Computed values

When a Zn atom (bonded to 4 O; 2.96 Å from the defect) at an O vacancy holding one H (charge -1; as H on metal; the missing O was bonded to 2 Ga and 1 Zn; nearest metals Ga at 1.4 Å, Zn at 1.9 Å, Ga at 2.3 Å, Ga at 3.0 Å and Zn at 3.4 Å) in InGaZnO4 in the amorphous phase is calculated with DFT-r2SCAN (remark: such values missed their lab check; a learned potential made the glass; it may ionize in a larger cell; metals trap two of the electrons, and in HSE06 such forms are almost never as stable as charge +1), the quadrupole coupling C_Q of ⁶⁷Zn is 18.4 MHz and the field-gradient asymmetry η is 0.85.
We ran r2SCAN+rVV10 on the Ag_2 cluster on α-cristobalite SiO2(101) (2.4 OSiMe3/nm², 2.4 OH/nm²) (lowest in energy among the heaped or upright isomers) (remark: an atom lies within the surface) and found that its shortest Ag-Ag distance within the cluster is 2.54 Å, its shortest distance to a surface O atom is 2.37 Å, its net Bader charge on the cluster is 0.10 e, its net Hirshfeld spin moment on the cluster is 0.0 μB and its adhesion energy against the free cluster frozen in this shape (positive if bound) is 0.98 eV.
We ran DFT (LDA) on antipolar orthorhombic (Pbca) ZrO2 co-doped with 6.25 cat.% Al and 6.25 cat.% Ta (Zr28Al2Ta2O64 SQS supercell, one configuration, matched to the polar phase's (001) plane at 0% biaxial strain, own lowest-energy orientation) (remark: not checked against measurements) and found that its shortest edge of the pseudocubic cell is 4.948 Å, its middle edge of the pseudocubic cell is 4.977 Å and its longest edge of the pseudocubic cell is 5.208 Å.
When Si at the Hf position neighboring Mg at the Hf position (SiHf–MgHf) in orthorhombic hafnia in Pca21 (charge -3, spin 1/2, about C1 symmetry, nucleus: O with 1 Si at 1.70 Å and 2 Hf at 2.08 to 2.23 Å, 1.7 Å from the atom with the most spin) is calculated with PBEsol on HSE06 geometries (remark: the electron may be partly the host's own), the isotropic ¹⁷O hyperfine coupling a is -42.5 MHz, the axial ¹⁷O hyperfine coupling b (A∥ = a + 2b) is -6.37 MHz and the net spin on the atom (in its Voronoi cell) is 0.043 electrons.
When O2/NiAl(100) (Al-terminated) is calculated with rev-vdW-DF2 (remark: this method missed its lab check on binding energies; some starts fell apart, so it may be short-lived), the harmonic free energy of adsorption at 10 Pa (200 °C) is -2.75 eV, the harmonic free energy of adsorption at 10 Pa (300 °C) is -2.51 eV and the harmonic free energy of adsorption at 10 Pa (400 °C) is -2.28 eV.
We ran DFT-PBEsol on the solute Mn on the (111) surface of Rh in Fm-3m (unreconstructed, with the B step (close-packed, with a triangular microfacet), on the vicinal (332) surface with terraces 12.3 Å wide, one Mn per 8.0 Å of step, with Mn attached to the step as an adatom) and found that its height above the unrelaxed step edge is -0.19 Å, its offset from the unrelaxed step edge towards the lower terrace is 2.19 Å and its shortest Mn-Rh distance is 2.47 Å.
We ran r2SCAN+rVV10 on a substrate-free Hf0.5Zr0.5O2 film 8 cation layers thick, cut parallel to the (100) plane of the tetragonal P42/nmc crystal (cations ordered in alternating Hf and Zr planes, 3 HCl added to each face of the 37 Å² surface cell, Miller indices for a 3.6 × 3.6 × 5.2 Å cell) (remark: not checked against measurements; some molecules are loosely bound and turn easily; sensitive to the arrangement of H; the k-mesh can miss a band edge) and found that its electron affinity (from the bulk band edge, mean of both faces) is 3.69 eV.
When an In atom (bonded to 6 O; 3.50 Å from the defect) at an O vacancy with one H 2.5 Å away (charge -1; as H on metal; the missing O was bonded to 2 In, 1 Ga and 1 Zn; the metals nearest to the vacant site are In at 1.6 Å, Ga at 1.7 Å, Zn at 2.3 Å, In at 2.6 Å and In at 3.5 Å) in amorphous In-Ga-Zn-O (In:Ga:Zn = 2:3:1) is calculated with DFT-r2SCAN (remark: not checked against measurements; a learned potential made the glass; metals trap two of the electrons, and in HSE06 such forms are almost never as stable as charge +1; without the cell's charged background, about 0.2 eV higher per unit of positive charge; with the core hole its sign may differ), the initial-state In 1s binding-energy shift (relative to its element's mean in the defect-free film) is -0.52 eV and the initial-state In 1s binding-energy shift (relative to the same atom without the defect) is -0.12 eV.
We ran PBEsol ΔSCF on r2SCAN+rVV10 geometries on a Co atom (bonded to 3 C and N, and to 3 Mo of the surface) of intact adsorbed Co(CO)3(NO) on bare Mo(110) (coverage 0.89 per nm²) (remark: its lab check passed, but had no case like this; its calibration, in a metal, may not carry over; less sure for a transition metal in a compound) and found that its core-level Co 2p3/2 binding energy (from the Fermi level, calibrated to one measured line) is 779.27 eV.
We ran r2SCAN+rVV10 on rev-vdW-DF2 geometries on an ordered monolayer of the thiol C11H22S (R-SH → RS* + H*, R = undec-10-enyl, H* on a surface anion) on wurtzite ZnO, clean (10-10) surface (4.47 molecules per square nanometre, with 3 in the computational cell) (remark: this kind of calculation missed its lab check; such changes were mostly too negative) and found that its change in work function on coating (the step in the vacuum level, with no band bending) is -0.32 eV.
We ran PBEsol on HSE06 geometries on Ti at the Zr position neighboring C at the O position (TiZr–CO) in monoclinic zirconium dioxide (net charge -1, electron spin 1/2, host O site with 4 bonds to Zr averaging 2.21 Å, symmetry close to C1) (remark: this charge is never the stable one) and found that its net spin on all the C atoms is 0.64 electrons, its net spin on all the O atoms is 0.24 electrons, its net spin on all the Ti atoms is -0.01 electrons and its net spin on all the Zr atoms is 0.13 electrons.
When the transfer of one hydrogen atom from CCHCHCHC* to the surface, leaving CCHCHCC*, on Al/Co-terminated CoAl(110) at an initial coverage of 13.2 Al* per nm² (supercell area of 0.91 nm²) is calculated with optB88-vdW//rev-vdW-DF2 (remark: not checked against measurements; the surface itself rearranges), the reaction energy (each species adsorbed separately) is 0.31 eV.
We ran PBE0-D3(BJ)//ωB97X-D3(BJ) on the gas-phase protolysis MoF5I + HI → MoF4I2 + HF (remark: the same calculation in ωB97M-V missed its lab check on transition metals' reaction enthalpies) and found that its reaction enthalpy at 298 K is 5.9 kJ/mol.
We ran transition-state theory on ωB97M-V//r2SCAN+rVV10 on the reaction Al(CH3)3(g) → Al(CH3)2* + CH3* (dissociative adsorption; Al(CH3)2 goes to the N atom and CH3 to the Ga atom) at two top atoms that face each other across a trough (bare Ga and bare N) on unpassivated clean GaN(10-10) surface (1.32 nm² supercell) (remark: r2SCAN+rVV10 missed its lab check on barriers) and found that its log10 of the rate constant of crossing the barrier in s⁻¹ (from the adsorbed state, 700 °C) is 11.2, its log10 of the rate constant of crossing the barrier in s⁻¹ (from the adsorbed state, 900 °C) is 11.4 and its log10 of the rate constant of crossing the barrier in s⁻¹ (from the adsorbed state, 1100 °C) is 11.5.
We ran DFT-r2SCAN on an O atom (bonded to 1 Ga and 3 Zn; 2.52 Å from the defect) at an O vacancy holding one H (charge -1; as H on metal; the missing O was bonded to 1 Ga and 3 Zn; nearest metals Zn at 1.7 Å, Ga at 1.7 Å, Zn at 1.8 Å, Zn at 2.1 Å and Zn at 3.7 Å) in amorphous ternary oxide containing gallium and zinc in a mole ratio of 1 to 1 (remark: not checked against measurements; a learned potential made the glass; it may ionize in a larger cell; metals trap two of the electrons; without the cell's charged background, about 0.2 eV higher per unit of positive charge; with the core hole its sign may differ) and found that its initial-state O 1s binding-energy shift (relative to its element's mean in the defect-free film) is 0.09 eV and its initial-state O 1s binding-energy shift (relative to the same atom without the defect) is 0.00 eV.
We ran rev-vdW-DF2 on O3 adsorbed on Ru(10-15) precovered with 2.2 tmm per nm² (1.35 nm² cell, tmm: trimethylenemethane) (remark: an adsorbed state may be short-lived; it may split as it lands; the layer has a lower arrangement that the search missed; the search may have missed a lower arrangement of the layer) and found that its shortest bond from adsorbate O to surface Ru is 1.91 Å and its O-O bond length within the adsorbate is 1.43 Å.
We ran HSE06 on r2SCAN+rVV10 geometries on Ca/Ti co-substituted wurtzite GaN with cation-site fractions of 8.33% Ca and 8.33% Ti ((0001) film, biaxial strain ε = -2%, one Ga40Ca4Ti4N48 quasirandom cell, lowest-lying unconstrained +P to −P path found, 48 f.u.) and found that its calculated band gap (at the transition state) is 3.0 eV.
When CH3NC(CH3)(O)NCH3* → Me-amd* + O* on the Co(0001) surface (Me-amd: N,N'-dimethylacetamidinate) is calculated with optB88-vdW//rev-vdW-DF2 (remark: the same calculation in rev-vdW-DF2 missed its lab check), the activation barrier from the adsorbed reactant is 0.16 eV.
We ran RPBE//r2SCAN+rVV10 on the reaction H(surface) + 1/2 F2(g) → F(surface) + 1/2 H2(g) on diamond(111), with one H on each top C atom, after replacing 4.6 H per nm² by F (0.88 nm² supercell) (remark: r2SCAN+rVV10 missed its lab check on metals) and found that its mean reaction energy (from zero up to this coverage) is -1.82 eV.
When an O atom (bonded to 2 Ga and 1 Zn; 3.26 Å from the defect) at interstitial H (charge +1; as a hydroxyl; nearest metals Zn at 2.4 Å, Ga at 2.4 Å, Ga at 2.5 Å, Zn at 2.6 Å and Ga at 2.7 Å) in amorphous ternary oxide containing gallium and zinc in a mole ratio of 2 to 1 is calculated with DFT-r2SCAN (remark: not checked against measurements; a learned potential made the glass; without the cell's charged background, about 0.2 eV higher per unit of positive charge; with the core hole its sign may differ), the initial-state O 1s binding-energy shift (relative to its element's mean in the defect-free film) is 0.27 eV and the initial-state O 1s binding-energy shift (relative to the same atom without the defect) is 0.07 eV.
We ran PBEsol on r2SCAN+rVV10 geometries on the short-circuited Mo(110)/Pca2_1-HfO2(001)/Mo(110) heterostructure (8 cation planes thick, bcc Mo strained to fit the film, abrupt single-domain model, polarization counted from cubic fluorite, with 1/2 H added for each outermost cation at its top interface, polarized away from the top interface) (remark: not checked against measurements; includes any change in the interface's reconstruction) and found that its energy change from the stoichiometric interface (relative to H2 at 0 K, uncorrected) is -0.48 eV per H added.
When substitutional Se neighboring substitutional Au (SeSi–AuSi) in silicon-I (charge +2, spin 1/2, about Cs symmetry, nucleus: Au with 3 Si at 2.41 to 2.43 Å and 1 Se at 2.71 Å, part of the defect, 2.41 Å from the atom with the most spin) is calculated with DD-PBE0 on HSE06 geometries, the net spin on the atom (in its Voronoi cell) is 0.162 electrons.
We ran optB88-vdW//rev-vdW-DF2 on the surface reaction SiBrCH3_ads → CH3_ads + SiBr_ads over W(110) (remark: not checked against measurements) and found that its reaction energy (each species adsorbed separately) is -3.10 eV.
We ran r2SCAN with HSE06 band edges on Ru at the Al position (RuAl) in cubic ordered Ga0.75Al0.25P in P-43m (ordered alloy) and found that its highest stable charge is 1 e.